First-principles data

With r²SCAN+rVV10, we obtain for CaPb4Te5 (I4/mmm, tetragonal) a net magnetic moment μ of 0.00 μB per atom.

With r²SCAN+U, we obtain for CrTi2V2O8 (P1, triclinic) a net magnetic moment μ of 0.08 μB per atom.

With r2SCAN, we obtain for Pt5P5HS5Cl2 (Cc, monoclinic) a net magnetic moment μ of 0.00 μB per atom.

With r²SCAN+rVV10, we obtain for copper antimony ditelluride (R-3m, rhombohedral) a net magnetic moment μ of 0.00 μB per atom.

Calculations on CuGaI4 (I-4, tetragonal) with LDA yield a net magnetic moment μ of 0.00 μB per atom.

With r²SCAN+U, we obtain for Li2ZnTiO4 (Pmn21, orthorhombic) a net magnetic moment μ of 0.00 μB per atom.

With r²SCAN+rVV10, we obtain for Ba4HfAs4 (P-43n, cubic) a net magnetic moment μ of 0.00 μB per atom.

Calculations on Zr4C3 (C2/m, monoclinic) with PBEsol yield a net magnetic moment μ of 0.00 μB per atom.